Ta₄N₅ (I4/m, no. 87), r2SCAN lattice parameters and atomic positions / LAK + Boltzmann transport with a constant mean free path (remark: the same calculation in r2SCAN missed its lab check; so anisotropic that a polycrystal's value can lie far from the mean) / ordinary RH at 295 K (H ∥ a, low-field limit, negative if electron-like): -2.39 ×10⁻¹⁰ m³/C / ordinary part of the weak-field Hall coefficient at 295 K for H//c (RH < 0 if electron-like): -14.9 ×10⁻¹⁰ m³/C / ordinary RH at 295 K (low-field limit, directional average, negative if electron-like): -6.55 ×10⁻¹⁰ m³/C
Ti₃Rh₅ (Pbam, no. 55), r²SCAN meta-GGA geometry, axes labelled b, a, c from longest to shortest / PBEsol + Boltzmann transport with a constant relaxation time (remark: the same calculation in r2SCAN missed its lab check on Hall coefficients for a constant mean free path) / ordinary RH at 295 K (H ∥ a, low-field limit, negative if electron-like): 4.92 ×10⁻¹⁰ m³/C / initial slope dρ_H/dB of the ordinary Hall resistivity for B ∥ b at 295 K (negative if electron-like): 2.76 ×10⁻¹⁰ m³/C / ordinary part of the weak-field Hall coefficient at 295 K for H//c (RH < 0 if electron-like): 6.20 ×10⁻¹⁰ m³/C / ordinary RH at 295 K (low-field limit, directional average, negative if electron-like): 4.62 ×10⁻¹⁰ m³/C
K₃Au₅Pb (Imma, no. 74), r2SCAN-relaxed structure, a < c < b / r2SCAN + Boltzmann transport with a constant mean free path (remark: this method missed its lab check; a component's sign depends on the scattering that is assumed; so anisotropic that a polycrystal's value can lie far from the mean) / ordinary RH at 295 K (H ∥ a, low-field limit, negative if electron-like): -45.2 ×10⁻¹⁰ m³/C / initial slope dρ_H/dB of the ordinary Hall resistivity for B ∥ b at 295 K (negative if electron-like): -6.08 ×10⁻¹⁰ m³/C / ordinary part of the weak-field Hall coefficient at 295 K for H//c (RH < 0 if electron-like): -31.5 ×10⁻¹⁰ m³/C / ordinary RH at 295 K (low-field limit, directional average, negative if electron-like): -27.6 ×10⁻¹⁰ m³/C
hexagonal vanadium diboride, r2SCAN lattice parameters and atomic positions / HSE06 + Boltzmann transport with a constant mean free path (remark: the same calculation in r2SCAN missed its lab check) / ordinary RH at 295 K (H ∥ a, low-field limit, negative if electron-like): 0.096 ×10⁻¹⁰ m³/C / ordinary part of the weak-field Hall coefficient at 295 K for H//c (RH < 0 if electron-like): -0.008 ×10⁻¹⁰ m³/C / ordinary RH at 295 K (low-field limit, directional average, negative if electron-like): 0.061 ×10⁻¹⁰ m³/C
D0a MoNi₃, r2SCAN-relaxed structure, a < c < b / r2SCAN with spin–orbit coupling + Boltzmann transport with a constant relaxation time (remark: the same calculation in r2SCAN missed its lab check on Hall coefficients for a constant mean free path; a component's sign depends on the scattering that is assumed; so anisotropic that a polycrystal's value can lie far from the mean) / ordinary RH at 295 K (H ∥ a, low-field limit, negative if electron-like): 3.27 ×10⁻¹⁰ m³/C / initial slope dρ_H/dB of the ordinary Hall resistivity for B ∥ b at 295 K (negative if electron-like): 1.66 ×10⁻¹⁰ m³/C / ordinary part of the weak-field Hall coefficient at 295 K for H//c (RH < 0 if electron-like): 0.860 ×10⁻¹⁰ m³/C / ordinary RH at 295 K (low-field limit, directional average, negative if electron-like): 1.93 ×10⁻¹⁰ m³/C
Nb5Se4 (I4/m), r2SCAN structure / HSE06 + Boltzmann transport with a constant mean free path (remark: the same calculation in r2SCAN missed its lab check) / ordinary RH at 295 K (H ∥ a, low-field limit, negative if electron-like): -0.075 ×10⁻¹⁰ m³/C / ordinary part of the weak-field Hall coefficient at 295 K for H//c (RH < 0 if electron-like): -7.30 ×10⁻¹⁰ m³/C / ordinary RH at 295 K (low-field limit, directional average, negative if electron-like): -2.48 ×10⁻¹⁰ m³/C
NiSi (Pmmn), r2SCAN structure, axes a < b < c / r2SCAN + Boltzmann transport with a constant relaxation time (remark: this method missed its lab check on Hall coefficients for a constant mean free path; the mean Hall coefficient's sign depends on the scattering that is assumed) / ordinary RH at 295 K (H ∥ a, low-field limit, negative if electron-like): 2.73 ×10⁻¹⁰ m³/C / initial slope dρ_H/dB of the ordinary Hall resistivity for B ∥ b at 295 K (negative if electron-like): -0.668 ×10⁻¹⁰ m³/C / ordinary part of the weak-field Hall coefficient at 295 K for H//c (RH < 0 if electron-like): 1.67 ×10⁻¹⁰ m³/C / ordinary RH at 295 K (low-field limit, directional average, negative if electron-like): 1.24 ×10⁻¹⁰ m³/C
NbNiAs₂ (Pnma, no. 62), r2SCAN-relaxed structure, b < a < c / PBEsol + Boltzmann transport with a constant mean free path (remark: the same calculation in r2SCAN missed its lab check) / ordinary RH at 295 K (H ∥ a, low-field limit, negative if electron-like): 7.33 ×10⁻¹⁰ m³/C / initial slope dρ_H/dB of the ordinary Hall resistivity for B ∥ b at 295 K (negative if electron-like): 1.71 ×10⁻¹⁰ m³/C / ordinary part of the weak-field Hall coefficient at 295 K for H//c (RH < 0 if electron-like): -1.05 ×10⁻¹⁰ m³/C / ordinary RH at 295 K (low-field limit, directional average, negative if electron-like): 2.66 ×10⁻¹⁰ m³/C